Calculated properties

Formula; Symmetry; Case; Functional; Remark; Result
Ti4Pt3NiGe4; #38; substitutional As on the Ge site (next to 4 Pt), 1 in 8; r2SCAN; -; energy of substitution 0.54 eV
W3Si4; #139; substitutional Zn on the Si site (10-fold site), 12.5% Zn; PBEsol; -; D(E) averaged from about 0.4 eV below to about 0.4 eV above EF 0.298 states/eV per atom
Ti5MnIr6; Immm; neutral Mn-on-Ir antisite (13-fold site), 24-atom cell, from the pure elements; SevenNet-l3i5 (machine-learned potential); -; ΔEf 1.12 eV
MgZrAuAg; #216; neutral vacant Zr site, 32-atom cell, from the pure elements; rSCAN; doubtful: it includes the strain energy of another functional's geometry; ΔEf 1.63 eV
(001) Ca2RhF8 surface; #12; 8.5 Å film; r2SCAN; -; electron affinity χ 6.05 eV
Sr3CaZr4O12; #111; -; r²SCAN0; doubtful: it includes the strain energy of another functional's geometry; formation energy referenced to the I4/mcm phases of SrZrO3 and CaZrO3 2.825 meV per atom
(101) MgZr4Rh5 surface; #123; 12.7 Å film; r2SCAN; -; "nearest-neighbor distance averaged over all atoms 2.678 Å; film thickness (nucleus to nucleus) 12.21 Å; smallest interatomic separation 2.517 Å"
Cu2ZnIn2SeS4; Cm; -; MACE-MPA-0 (machine-learned potential); -; bulk modulus B 61 GPa